DFT results

When BaPt2Cd3 (space group P6/mmm) (no spin) is calculated with DFT-r2SCAN, the volume is 23.2 Å^3/atom.
We ran DFT-r2SCAN on LiCrSiO4 (space group Imma) and found that its net spin moment is 0.00 Bohr magnetons per atom.
We ran DFT-r2SCAN on GdLuAl2 (space group P4/mmm) and found that its incompressibility is 67 GPa.
We ran DFT-r2SCAN on YCu4O8Cl (space group I4/mmm) and found that its net spin moment is 0.14 Bohr magnetons per atom.
When BaGa(BO3)F2 (space group P63/m) is calculated with DFT-r2SCAN, the E_f is -3.06 eV per atom.
When CuAsSe (space group Pnma) is calculated with r2SCAN+rVV10, the net spin moment is 0.00 Bohr magnetons per atom.
We ran DFT-HSE06 on RaThBr6 (space group P4_2/mcm) and found that its calculated lowest direct bandgap is 5.09 eV.
We ran DFT-r2SCAN on SrRh4Si4 (space group P4_2/nmc) and found that its density ρ is 7.11 g/cm³, its energy above the convex hull of competing phases is 96 meV per atom, its cohesive energy is 5.52 eV per atom and its electronic DOS g(E_F) is 0.43 per eV per atom.
We ran DFT-r2SCAN on Gd2AgAu2 (space group I4mm) and found that its volume is 22.4 Å^3/atom.
When Ag2PbGeSe4 (space group I222) is calculated with r2SCAN+rVV10, the E_f is -0.32 eV per atom.
When K3Ba2SrBi3 (space group Imm2) is calculated with r2SCAN+rVV10, the net spin moment is 0.00 Bohr magnetons per atom.
We ran DFT-PBE on CsFeVO4 (space group I-4) and found that its volume is 21.0 Å^3/atom.
We ran DFT-PBE on Cs4NaInTe4 (space group I222) and found that its net spin moment is 0.00 Bohr magnetons per atom.
When Li2Mn2OS2 (space group I4/mmm) is calculated with r2SCAN+rVV10, the maximum local magnetic moment is 3.89 Bohr magnetons, the saturation magnetization is 0.00 T and the min(E_non-FM) − E_FM is -187.7 meV per magnetic atom.
When Cu2TaNbSe4 (space group P3m1) is calculated with DFT-HSE06, the calculated lowest direct bandgap is 1.42 eV.
When Cs2Au2SnS4 (space group Fddd) is calculated with HSEsol, the calculated lowest direct bandgap is 3.16 eV, the calculated electronic band gap E_g with SOC included is 2.94 eV, the density ρ is 5.57 g/cm³ and the energy above the convex hull of competing phases is -25 meV per atom.
When NbVP (space group Pnma) is calculated with DFT-r2SCAN, the net spin moment is 0.00 Bohr magnetons per atom.
We ran r2SCAN+rVV10 on NaOH·2H2O (space group P-1) and found that its net spin moment is 0.00 Bohr magnetons per atom.
When Fe3O5 (space group P-1) is calculated with r2SCAN+U, the density ρ is 4.99 g/cm³, the energy above the convex hull of competing phases is 88 meV per atom and the electronic DOS g(E_F) is 0.01 per eV per atom.
When β-NaC2N3 is calculated with r2SCAN+rVV10, the density ρ is 1.81 g/cm³, the energy above the convex hull of competing phases is 154 meV per atom and the cohesive energy is 5.27 eV per atom.
When La2ThO5 (space group R-3m) is calculated with DD-r2SCANH with spin-orbit coupling, the DD-r²SCANH direct–fundamental gap difference E_g,dir − E_g is 0.09 eV.
We ran r2SCAN+U on UB2O6 (space group C2/c) and found that its density ρ is 5.01 g/cm³ and its energy above the convex hull of competing phases is -44 meV per atom. Experiment gives UB2O6 (C2/c) a density of 5.1 g/cm³ (calculated from X-ray cell, X-ray diffraction).
When L12 HfPt3 is calculated with BEEF-vdW, the net spin moment is 0.00 Bohr magnetons per atom.
We ran PBEsol+U+V (U and V by linear response) on perovskite YTiO3 (space group Pnma) (element: Ti) and found that its maximum local magnetic moment (PBEsol+U+V) is 0.70 Bohr magnetons.